Computed values

## tetragonal Mg-Cu-In compound Mg3Cu4In [I4/mmm, No. 139]
PET-OMat-S (machine-learned potential) results
remark: without LO-TO splitting
highest phonon wavenumber at q = 0 (without LO–TO splitting): 283 1/cm

## tetragonal SrMoS4 (strontium molybdenum sulfide) [I41/amd, No. 141]
PET-OMAD-S (machine-learned potential) results
remark: without LO-TO splitting
highest phonon wavenumber at q = 0 (without LO–TO splitting): 497 1/cm